hexagonal NbTe4W [No. 187], iodine replacing tellurium (next to 3 W), 6.25% I-doped
functional: rev-vdW-DF2
a-axis lattice constant: 3.599 Å
unit-cell parameter c: 13.85 Å
average of the 3 shortest interatomic distances from the doping site: 2.774 Å
change in cell volume per atom: -0.365 %

trigonal Al2AsInP2 [No. 156]
functional: DFT-PBEsol
remark: doubtful
one-third of the trace of the high-frequency dielectric tensor: 9.834

orthorhombic ordered Sc0.625In0.375N [No. 35]
functional: DFT-PBEsol
remark: doubtful
harmonic mean of the directional hole effective masses: 0.719 m_0

ScAg2 [I4/mmm], (001) surface, 9.0 Å film
functional: DFT (LDA)
near-Fermi-level density of states (DOS, window half-width ≈ 0.2 eV): 0.959 states/eV per atom

triclinic FeNa4O4 [No. 2], magnesium replacing sodium (site 3 of 4), 6.25% Mg-doped
functional: DFT-r2SCAN
net μ_spin per cell: 17 μB
maximum spin magnetic moment on a single atom: 3.924 μB

orthorhombic SSn [No. 62], (010)-oriented surface, t_film = 4.0 Å
functional: DFT-HSE06
ionization energy: 5.54 eV
expt.: SSn (Pnma): ionisation energy 4.71 eV (single crystal, 300 K, XPS)

monoclinic Al3As2Bi3In3P [No. 8]
functional: DFT-HSE06
remark: doubtful: it includes the strain energy of another functional's geometry
mixing energy relative to InAlAsBi and InAlPBi in the R3m structure: -0.063 meV per atom

tetragonal ordered Sn0.5Si0.5O2 [No. 113], (100)-oriented surface, t_film = 6.8 Å
functional: HSE06@PBE
ionization energy: 9.06 eV

tetragonal Al4CoCu [No. 97]
functional: DFT-PBEsol
mean atomic volume: 13.9 Å³/atom

cubic MnNi2Si [No. 225], neutral nickel vacancy, 32-site supercell, all Δμ = 0 relative to the elemental phases
functional: PET-OMat-S (machine-learned potential)
energy of formation: 0.87 eV

rock salt NSc [No. 225], (001)-oriented surface, t_film = 6.7 Å
functional: DFT-r2SCAN
theoretical band gap: 0.50 eV
expt.: bulk NSc (Fm-3m): band gap 0.9 eV

rhombohedral Br6CdGe [No. 146], 2D sheet, 2-layer
functional: SevenNet-0+D3(BJ) (machine-learned potential)
cleaving energy: 0.16 J/m²